With r²SCAN, we obtain for P_i migration in purple plague (space group Fm-3m, cubic) (P on an Au site with the Au atom pushed out at rest, highest saddle for 3D diffusion, P coordinated by 3 Al and 3 Au, host Al displaced from lattice sites) a d_min(P-Al) of 2.28 Å, a d_min(P-Au) of 2.40 Å and an off-centre distance of phosphorus from the closest ideal aluminum site (vacated) of 0.94 Å.